According to DFT (r2SCAN), LaMg6Ga2(112) [P4/mmm] has a workfunction of 3.83 eV.

According to DFT (r2SCAN), CaRhAu(121) [Imma] has a workfunction of 3.55 eV.

At the DFT (r2SCAN) level, Y3Pd(110) [Pnma] shows a workfunction of 3.35 eV.

According to DFT (r2SCAN), CeCuAsH(102) [P4/nmm] has a workfunction of 3.26 eV.

At the DFT (r2SCAN) level, YHf5N6(131) [C2/m] shows a workfunction of 1.89 eV.

At the DFT (r2SCAN) level, Ho2Tl3(210) [P4/m] shows a workfunction of 3.64 eV.

At the DFT (r2SCAN) level, V2Cr3Si3(010) [Ibam] shows a workfunction of 3.95 eV.

At the DFT (r2SCAN) level, iridium trioxide(10-14) [R-3c] shows a workfunction of 6.99 eV.

At the DFT (r2SCAN) level, Ce3Al4Si6(10-12) [P-3m1] shows a workfunction of 3.62 eV.

At the DFT (r2SCAN) level, Sc2CuGe(100) [P2_1/m] shows a workfunction of 3.06 eV.

At the DFT (r2SCAN) level, Ti7Ta8CoC16(013) [P-1] (no spin) shows a workfunction of 3.83 eV.

According to r2SCAN+rVV10, the (0001) surface of CaZrNi2As2 [P-3m1] (no spin) has a workfunction of 2.30 eV.

According to r2SCAN+rVV10, the (021) surface of TaNi3 [Pmmn] (no spin) has a workfunction of 4.84 eV.

According to DFT (r2SCAN), the (21-32) surface of V5Si3N [P63/mcm] has a workfunction of 4.21 eV.

At the DFT (r2SCAN) level, Y5Ga3(21-32) [P6_3/mcm] shows a workfunction of 3.26 eV.

According to DFT (r2SCAN), CoNiSi4(01-12) [R-3m] (no spin) has a workfunction of 4.99 eV.